First-principles data

crystal, case, method, remark, result
unsupported (110) nanosheet comprising 6 cationic layers of t-Hf0.5Zr0.5O2 (P42/nmc), "cations ordered in alternating Hf and Zr planes, 2 HF added to each face of the 26 Å² surface cell, Miller indices for a 3.6 × 3.6 × 5.2 Å cell", one-shot HSE06 on r2SCAN+rVV10 orbitals and geometries, this method missed its lab check; it may have no barrier to the lower form; sensitive to the arrangement of H; only metastable; the k-mesh can miss a band edge, depth of the bulk valence band maximum below the average of the two surface vacuum levels 8.25 eV
antipolar Pbca HfO2 (100) slab in vacuum (6 cation layers), "hkl in the 10.0 × 5.2 × 5.0 Å cell setting, O → 2 F substitution at a coverage of 2 per 26 Å² on each surface", one-shot HSE06 on r2SCAN+rVV10 orbitals and geometries, this method missed its lab check; the k-mesh can miss a band edge, depth of the bulk valence band maximum below the average of the two surface vacuum levels 8.65 eV
substrate-free (-201) film of beta-Ga2O3 (C2/m) made up of 6 cationic layers, "indexed on a 12.2 × 3.0 × 5.8 Å cell, 2×1 cell, with 1 × (O replaced by 2 F) on each face per 45 Å² cell", r2SCAN+rVV10, not checked against measurements; the k-mesh can miss a band edge, E_vac − E_VBM averaged over both surfaces 9.31 eV; electron affinity referenced to the mean vacuum level of the two surfaces 6.31 eV; calculated energy gap (counting any surface states) 3.0 eV
free-standing brookite TiO2 nanosheet with (001) faces and 6 cation layers, "Miller indices based on a 9.2 × 5.4 × 5.1 Å unit cell, relaxed in-plane lattice constants, areas taken before relaxation, unpassivated", one-shot HSE06 on r2SCAN+rVV10 orbitals and geometries, this method missed its lab check; the k-mesh can miss a band edge, depth of the bulk valence band maximum below the average of the two surface vacuum levels 8.19 eV
vacuum-separated ZrO2 (001) slab containing 6 cation planes and constructed from the non-centrosymmetric orthorhombic structure (space group Pca2_1), "polar axis c, 1×2 cell, with 2 × (OH⁻ added on the positive face and H⁺ added on the negative face), doped with 1 Al for Zr and 1 interstitial H per 53 Å² cell, dopants in the outermost cation layer at the polarization's positive face", r2SCAN+rVV10, not checked against measurements; sensitive to the arrangement of H; the k-mesh can miss a band edge, ionization energy at the positive polar face 6.57 eV; ionisation energy I of the surface with negative bound charge 5.92 eV; electron affinity of the positive polar surface 2.34 eV; EA (negative polar face) 1.69 eV; calculated energy gap (counting any surface states) 4.2 eV
vacuum-separated ZrO2 (101) slab containing 8 cation planes and constructed from the non-centrosymmetric orthorhombic structure (space group Pca2_1), "P ∥ c, Cl⁻(ads) on the P+ face and H⁺(ads) on the P− face, 1 of each per 37 Å² cell", one-shot HSE06 on r2SCAN+rVV10 orbitals and geometries, this method missed its lab check; sensitive to the arrangement of H; the k-mesh can miss a band edge, E_vac − E_VBM(bulk) at the positive polar surface 8.04 eV; ionization energy from the bulk VBM at the negative polar surface 6.90 eV